formula  system  theory  remark  change in zero-point energy on forming the prereaction complex from the gas-phase molecule and the empty glass [eV]  ΔZPE‡ relative to the separated gas molecule and glass host [eV]  ZPE correction to the reaction energy (from the gas-phase molecule and pristine glass) [eV]
amorphous SiC:H dielectric whose H atomic fraction is 42% (represented by Si40C44H60)  reaction Si-Si + CH3OH → Si-OCH3 + H-Si of one molecule with one Si-Si bond, bond length 2.4 Å, site chosen for a low transition state and low product, attacked atom Si (3 C, 1 Si), leaving atom Si (3 C, 1 Si, at 96°, 101° and 118° to the bond)  r2SCAN+rVV10  the glass is a bond-switching model  0.04  -0.11  0.04